First-principles data

According to transition-state theory on optB88-vdW//r²SCAN+rVV10, the reaction Hf(NMe2)4 → Hf(NMe2)3* + NMe2* (Hf(NMe2)4 = tetrakis(dimethylamido)hafnium) at a full inhibitor layer of aniline (bound by aniline → C6H6N* + ½ H2; 2.0 per nm²) on clean (0001) facet of Co (1.47 nm² cell, gas at 10 Pa) (remark: not checked against measurements; the inhibitors move aside, over an unknown barrier; the product can fall back, so it assumes a further step that takes 1 s; with estimated vibrations) has a log10 of the site-normalised net rate (s⁻¹) at 150 °C, parallel reactions not considered of -9.2, a log10 of the site-normalised net rate (s⁻¹) at 250 °C, parallel reactions not considered of -11.0 and a log10 of the site-normalised net rate (s⁻¹) at 350 °C, parallel reactions not considered of -12.2.

According to RPBE//rev-vdW-DF2, Ti(NH₃)Br₂* dissociation to Ti(NH₃)Br* + Br* on the TiN(100) surface exposing both N and Ti (remark: the top lies below the separated reactants or products) has an activation energy from the adsorbed reactant of 0.79 eV.

At the ωB97M-V/SMD//B3LYP-D4 with 12 explicit outer waters level, the aqueous equilibrium [SnF2(OH)2(H2O)2] + HF ⇌ [SnF3(OH)(H2O)2] + H2O (remark: not checked against measurements, and ωB97M-V/SMD's mean absolute error on binding constants is 1.8 log units) shows a log10(Keq) at T = 25 °C of 3.7 and a standard Gibbs free energy change for the reaction at 25 °C of -20.9 kJ/mol.

At the transition-state theory on rev-vdW-DF2//r²SCAN+rVV10 (no better than guessing on published processes) level, the initial uptake of methoxo(methyl)bis(methylcyclopentadienyl)hafnium with no inhibitor on amorphous MoO3 with 4.1 OH per nm² (a model of molybdenum's native oxide) versus amorphous SiO2 with 4.1 OH per nm² (precursor at 10 Pa) (remark: this method missed its lab check on sticking probabilities; first steps on ideal surfaces, not a film's selectivity; one patch of a glass that a learned potential made; the reference surface relaxed to a lower form; the slab has a lower form; this approach missed its lab check on selectivity; uptake on oxidised Mo is rough) shows a log10 of the uptake rate ratio, surface-oxidized Mo versus SiO₂, 150 °C of 0.0, a log10 of the uptake rate ratio, surface-oxidized Mo versus SiO₂, 250 °C of -0.1 and a log10 of the uptake rate ratio, surface-oxidized Mo versus SiO₂, 350 °C of -0.2.

At the transition-state theory on rev-vdW-DF2//r²SCAN+rVV10 level, the reaction MoO2Cl2 → MoO2Cl* + Cl* at a full inhibitor layer of butylphosphonic acid (bound by BuPO3H2 → PC4H10O3* + ½ H2; 5.4 per nm²) on bare Cu(111) (1.48 nm² cell, gas at 10 Pa) (remark: not checked against measurements; from a constrained structure, not a true saddle; includes a rearrangement of the surface; the inhibitors move aside, over an unknown barrier; the top may be a constrained point on the way into the layer; with estimated vibrations) shows a log10(k/s⁻¹) from the adsorbed state at 400 °C of -4.3.

At the vdW-DF2 level, H₂ on a distorted clean cubic TaN(100) surface (coverage 0.65 per nm², intact) (remark: the same calculation in r2SCAN+rVV10 missed its lab check; the thin slab distorts; the surface is metastable, as it has a lower form) shows an E_ads (negative for stable adsorption) of -0.05 eV.

According to ωB97X-D3(BJ), gaseous Ph⁻ (singlet, anion of: phenyl radical) has a partial charge (Hirshfeld) of the C not bound to any H of -0.41 e, a minimum Hirshfeld group charge q(CH) of -0.14 e and a maximum Hirshfeld group charge q_max(CH) of -0.10 e.

At the DFT (r2SCAN) level, interstitial F in amorphous InGaZnO4 (charge -1, as a fluoride ion, with F bonded to Zn at 1.95 Å, Ga at 2.06 Å, Zn at 2.43 Å) (remark: a learned potential made the glass) shows a highest harmonic vibrational frequency of the defect atoms (host fixed) of 405 cm⁻¹ and a net charge on that F (Bader partitioning) of -0.80 e.